According to r²SCAN with HSE06 band edges, a titanium-on-lanthanum substitution (Ti_La) in rhombohedral perovskite AlLaO3 (in the growth that favours it most, with chemical potentials relative to the elements of -0.99 eV for Ti and -2.83 eV for La) (remark: not checked against measurements) has a defect formation energy of the +1 charge state for E_F at the valence band edge of -0.54 eV, a defect formation energy of the 0 charge state for E_F at the valence band edge of 2.16 eV, a defect formation energy of the -1 charge state for E_F at the valence band edge of 6.14 eV and a defect formation energy E^f for a mid-gap Fermi level of 2.12 eV.
According to r²SCAN with HSE06 band edges + a hydrogenic model with r²SCAN's band mass, a substitutional lithium impurity (Li_Ge) in diamond-cubic Ge [#227] (in the growth that favours it most, with chemical potentials relative to the elements of -0.6 eV for Li and 0 eV for Ge) (remark: an unsure finite-size correction; not checked against measurements) has a defect formation energy of the 0 charge state for E_F at the valence band edge of 2.78 eV.
According to hybrid DFT (HSE06), a gold-on-arsenic substitution (Au_As) in monoclinic As2Se3 [#14] (on the 4e site with 3 Se neighbours at a mean 2.43 Å, with the pure elements as reservoirs) (remark: a lower state may be missing; not checked against measurements) has a defect formation energy of the 0 charge state for E_F at the valence band edge of 1.51 eV.
According to r²SCAN with HSE06 band edges, As on O's site in alpha-quartz GeO2 [P3121] (in the growth that favours it most, with chemical potentials relative to the elements of -0.07 eV for As and -2.62 eV for O) (remark: an unsure finite-size correction; not checked against measurements) has a defect formation energy of the +6 charge state for E_F at the valence band edge of -7.62 eV.